We ran r2SCAN on a free-standing 1.82 nm thick (111) film of Nb [Im-3m] (19 atomic layers, 300 K, current along [10-1], by projection on atomic spheres) (remark: magnetic here, unlike the bulk, perhaps spuriously; functionals differ widely on its moments) and found that its share of the ballistic conductance (layer 7 from the top) is 6.3 %, its share of the ballistic conductance (layer 8 from the top) is 6.3 %, its share of the ballistic conductance (layer 9 from the top) is 6.7 % and its share of the ballistic conductance (layer 10 from the top) is 6.6 %. We ran RPBE on r²SCAN geometries on vacancy-mediated Sn diffusion in cubic tantalum monocarbide [Fm$\bar{3}$m] (replacing tantalum, with a tantalum-site vacancy as its partner) (remark: not checked against measurements) and found that its solute-vacancy binding energy (positive if they attract) is 0.11 eV. When gaseous Ge(NCO)4 (name: tetrakis(isocyanato)germane) is calculated with G0W0@ωB97X-D3(BJ)//ωB97X-D3(BJ), the binding energy of occupied level 1 (counted from the highest, with levels of like energy grouped) is 11.8 eV, the binding energy of occupied level 2 (counted from the highest, with levels of like energy grouped) is 12.2 eV, the binding energy of occupied level 3 (counted from the highest, with levels of like energy grouped) is 12.6 eV, the binding energy of occupied level 4 (counted from the highest, with levels of like energy grouped) is 12.8 eV, the binding energy of occupied level 5 (counted from the highest, with levels of like energy grouped) is 16.6 eV and the binding energy of occupied level 6 (counted from the highest, with levels of like energy grouped) is 17.8 eV. We ran r²SCAN+rVV10 on the reaction Se-Se + H2 → Se-H + H-Se of one molecule with one Se-Se bond in a-As$_2$Se$_3$ (min. found across such bonds) (remark: barely checked against measurements; a learned potential made the glass; probably about 0.2 eV too low, to judge by coupled cluster on molecules) and found that its transition-state energy (relative to the free gas and the empty glass) is 1.32 eV. We ran RPBE//r²SCAN+rVV10 on the etch step (*C)SiH3 → *CH + SiH2(g) (SiH2 leaving; once the site has reacted with 2 H2) on H-covered 4H-SiC(0001) with one adatom bound to each topmost Si (simulation box with 0.98 nm² in-plane area) (remark: r2SCAN+rVV10 missed its lab check on desorption; may include the relief of strain in an etched pit; on the hexagonally stacked one of this polytype's two terraces) and found that its reaction energy (to the separated products) is 0.54 eV. We ran r²SCAN on r²SCAN+rVV10 geometries on an N atom (in C10H24N3W; bonded to 2 C and W, and to Hf of the surface) of the adsorbed product of the step O-H* + W(NtBu)2(NMe2)2 → O-W(NtBu)2(NMe2)* + HNMe2 on hydroxylated m-HfO$_2$($\bar{1}$11) with terminal and bridging OH coverages of 2.3 and 2.3 nm⁻² (surface concentration Γ = 0.76 nm⁻²) (remark: the product may have lower forms) and found that its Bader charge of N (ground state) is -1.28 e, its Bader charge of N (with the core hole, counting its charge) is -1.20 e and its adsorbate's gain of Bader electrons with the core hole (which overstates the charge transfer) is 0.23. We ran HSE06 on F at an O vacancy near the interface of SiO$_2$ with Si-strained Si$_{0.75}$Ge$_{0.25}$(001) (within non-crystalline SiO$_2$, 0.4 Å from interface no. 1) (remark: one site in one model) and found that its net spin moment (charge state +1) is 0.00 μB, its length of the F atom's shortest bond, to Si (charge state +1) is 1.706 Å and its intrinsic atomic orbital (IAO) charge of the F atom (charge state +1) is -0.46 e. When Si-doped AlN (P63mc, 6.25% of Al sites substituted, 3.0×10²¹ cm⁻³) (neutral dopants in a periodic supercell, lattice constants fixed at the undoped r2SCAN values, 3m site symmetry, without SOC) is calculated with HSE06 on r²SCAN geometries (remark: not checked against measurements; another form is close in energy, and other methods may prefer it; its carriers are neither clearly free nor bound), the shift of the valence band edge on doping (aligned at the host's cores) is -0.066 eV, the spectral weight kept by the valence band edge is 95 % and the share of the valence band edge on Si is 0.8 %. We ran HSE06 on r²SCAN geometries on a Ga atom (bonded to 4 O; 3.94 Å from the defect) at an O vacancy holding two H (charge +2; as one H on metal and a hydroxyl; the missing O was bonded to 3 Ga; nearest metals Ga at 1.9 Å, Ga at 1.9 Å, Ga at 3.1 Å, Ga at 3.8 Å and Ga at 3.9 Å) in indium gallium oxide (amorphous, 1 In per 5 Ga) (remark: such values missed their lab check; a learned potential made the glass) and found that its quadrupole coupling C_Q of ⁷¹Ga is -15.7 MHz. When the reaction Na-O + H2 → Na-H + H-O of one molecule with one Na-O bond in a-Na$_2$Si$_2$O$_5$ (at one 2.41 Å bond picked for a low transition state, with the attacked Na bonded to 4 O, and the leaving O to 1 Si and 4 Na at angles of 76°, 89°, 112° and 137° to the bond) is calculated with r²SCAN+rVV10 (remark: this method missed its lab check on reaction energies; a learned potential made the glass; other bonds change too; the search is unsure in glasses with a metal), the reaction energy (from the free gas and the empty glass, negative if favourable) is 1.32 eV. We ran r²SCAN ΔSCF on Li on Ga's site next to Zr on Ga's site in beta-Ga2O3 [C2/m] (charge -1, on the Ga site with 6 O at 1.94 to 2.07 Å, atom: O with 1 Ga at 1.81 Å, 1 Zr at 1.94 Å and 1 Li at 2.14 Å, 1.9 Å from the defect) (remark: such values missed their lab check) and found that its core-level O 1s binding-energy shift (relative to the same site in the perfect crystal) is -0.72 eV, its core-level O 1s binding-energy shift (relative to the mean over O's sites in the perfect crystal) is -0.94 eV, its initial-state part of the O 1s shift (relative to the same site in the perfect crystal) is -0.65 eV and its final-state (screening) part of the O 1s shift (relative to the same site in the perfect crystal) is -0.07 eV. We ran LAK on r²SCAN geometries on an O atom (bonded to 2 Ga and 1 Zn; 3.08 Å from the defect) at an O vacancy (charge 0; the missing O was bonded to 3 Ga; nearest metals Ga at 1.4 Å, Ga at 1.9 Å, Ga at 2.7 Å, Zn at 3.2 Å and Ga at 3.5 Å) in amorphous Ga-Zn oxide (Ga:Zn = 2:1) (remark: such values missed their lab check; a learned potential made the glass) and found that its quadrupole coupling C_Q of ¹⁷O is 4.81 MHz. When B on Ga's site next to Ca on Ga's site in wurtzite GaN [P63mc] (charge 0, spin 1/2, about Cs symmetry, nucleus: N with 4 Ga at 1.94 to 1.95 Å, 2.99 Å from the atom with the most spin, mean of 2 alike) is calculated with HSE06, the principal ¹⁴N hyperfine value (smallest in size) is 1.80 MHz, the principal ¹⁴N hyperfine value (middle in size) is 1.81 MHz, the principal ¹⁴N hyperfine value (largest in size) is 9.66 MHz and the core-polarization part of the isotropic ¹⁴N hyperfine coupling is -2.53 MHz. We ran transition-state theory on HSE06-D3(BJ)//r²SCAN+rVV10 on the reaction O-H* + GaCl3 → O-GaCl2* + HCl (first ligand exchange) on amorphous InGaZnO4 with 6.9 OH per nm² (1.16 nm² cell) (remark: r2SCAN+rVV10 missed its lab check on barriers; one patch of a glass that a learned potential made; the products lie above the transition state) and found that its log10 of the rate constant of crossing the barrier in s⁻¹ (from the adsorbed state, 100 °C) is -2.9, its log10 of the rate constant of crossing the barrier in s⁻¹ (from the adsorbed state, 200 °C) is 0.4, its log10 of the rate constant of crossing the barrier in s⁻¹ (from the adsorbed state, 300 °C) is 2.5 and its log10 of the rate constant of crossing the barrier in s⁻¹ (from the adsorbed state, 400 °C) is 4.0. We ran HSE06 on r²SCAN geometries on a Ga atom (bonded to 4 O at 1.82 to 1.89 Å) (the higher in coupling of 2 such) in a-InGaZnO (In:Ga:Zn = 2:3:1) (defect-free, melt-quenched sample 7) (remark: such values missed their lab check; a learned potential made the glass) and found that its quadrupole coupling C_Q of ⁷¹Ga is 18.1 MHz. When an interstitial Hf atom in amorphous hydrogenated silicon nitride, a-SiN:H, containing 20 at.% H (average of the lowest-energy sites of the cells) is calculated with HSE06 on r²SCAN geometries (remark: not checked against measurements; the glass is a bond-switching model), the transition level above valence band (+4/+2) is 1.03 eV and the transition level above valence band (+2/0) is 1.99 eV.